First-principles data

Calculations on C18H14O4S3 [P21] with r2SCAN+rVV10 yield an electron mass (along b) of 5.4 m_e and an electron mass (at 9° from a) of 27 m_e. Calculations on FrCuZrS₃ [Cmcm] with DFT-r2SCAN yield an electron mass (along a) of 0.33 m_e, an electron mass (along b) of 7.8 m_e and an electron mass (along c) of 8.3 m_e.